Computed values

Formula  Space group  System  Theory  Remark  Result
WMo₂VTe₈  P6̄m2  -  vdW-DF2  doubtful: the moment doesn't fit the electron count, so bands are partly filled on this k-mesh  largest spin moment on one atom 0.951 μB
KFeAgF₆  C2  neutral F vacancy (site 3 of 3), supercell of 27 atoms  HSE06  -  largest spin moment on one atom 4.208 μB
Tl2MnSnTe4  I-42m  (100) surface, 4.2 Å film  PBEsol  not the ground state  largest spin moment on one atom 4.276 μB
Na₆Ca₃Ge₃SeBr₁₇  P1  -  LDA  -  largest spin moment on one atom 0.288 μB
Na₆CrFeSi₂C₂O₁₄  Pm  -  HISS  not the ground state  largest spin moment on one atom 4.188 μB; energy of mixing from Na3CrSiCO7 and Na3FeSiCO7 in the P21/m structure 0.520 meV/atom
A-type holmium sesquioxide  -  -  PBEsol  not the ground state  largest spin moment on one atom 3.839 μB
(110)-oriented HfV₂O₆ surface  C2/m  film thickness 12.9 Å  r2SCAN  -  largest spin moment on one atom 0.809 μB
Fe₂Pd₃Ni₃  Pmmm  -  HSE06  -  largest spin moment on one atom 3.630 μB
KAt  Fm-3m  neutral H interstitial, 32-atom cell  HSE06  doubtful: differences from other cells or methods may come from unequal k-meshes, smearings or other settings  largest spin moment on one atom 0.327 μB
FrRuF6  R-3m  -  PBEsol  -  largest spin moment on one atom 1.723 μB
NaBe₄As₃  P4/mmm  neutral H interstitial, supercell of 64 atoms  r2SCAN  doubtful: differences from other cells or methods may come from unequal k-meshes, smearings or other settings  largest spin moment on one atom 0.548 μB
UNI  P4/nmm  -  HSE06+D3(BJ)  -  largest spin moment on one atom 1.621 μB
(100)-oriented RbMgMnCl₆ surface  C2  film thickness 13.0 Å  PBEsol  -  largest spin moment on one atom 3.562 μB
3R-copper(I) gallium oxide  -  Mo replacing Cu, dopant: Mo, 14.3%  HSE06  doubtful: the result may have an error that comes from the set-up or the analysis  largest spin moment on one atom 2.474 μB
RbKFe2Se4  C2  -  PBEsol  -  largest spin moment on one atom 2.721 μB
CaMnF₆  Fm3̄m  -  HLE17  -  largest spin moment on one atom 2.896 μB